DFT results

compound, symmetry, system, method, remark, result, measured
SnTaSe2Te2, "Cm, No. 8", -, r2SCAN+D3(BJ), -, heat of formation -0.40 eV/atom, -
ScGaAl2N4, "P3m1, No. 156", "P3m1 chemical order, 30% hetero-pairs", r²SCAN, doubtful: it includes the strain energy of another functional's geometry, heat of formation -1.41 eV/atom, -
Al2PAs, "R-3m, No. 166", -, PBEsol, -, volumetric mass density 3.910 g/cm^3; mean nearest-neighbour distance 2.547 angstrom; a-axis length 3.606 angstrom; c 18.08 angstrom; mean bond length between the As site and its 6 nearest neighbours 2.620 angstrom, -
Ti4CN3, "Cmmm, No. 65", +2.4% uniaxial deformation along [001], PBE, -, volume per atom 9.9 Å³/atom, -
CaZn2Cu3, "Cmmm, No. 65", -1.5% uniaxial deformation along [100], PW91, -, volume per atom 16.1 Å³/atom, -
Sr2ZrNbO6, "I4/m, No. 87", under biaxial strain of -2.4% in the (100) plane, PBE, -, c 8.087 angstrom; volumetric mass density 5.648 g/cm^3; mean nearest-neighbour distance 2.137 angstrom; shortest O nearest-neighbour distance 1.989 angstrom; maximum first-shell O–neighbour separation r_max 2.107 angstrom; relative change in the (100) interplanar spacing 2.107 %, -
rock-salt CsBr, Fm-3m, at 1 GPa, PBE, -, average electronic part of the relative permittivity 2.615, CsBr (Pm-3m) at ambient pressure: electronic permittivity = 2.87
Be2RuPt, "P4/mmm, No. 123", at 6 GPa, PBE, doubtful, minimum optical phonon frequency ω_min at the Γ point (imaginary modes negative) 222.0 cm^-1, -